Simulation summary

vdW-DF-C09 gives In3AlGa2P6 [Cm] (remark: doubtful: it includes the strain energy of another functional's geometry) a ΔE_mix vs. Cm InGaP2 and Cm InAlP2 of 0.432 meV/atom.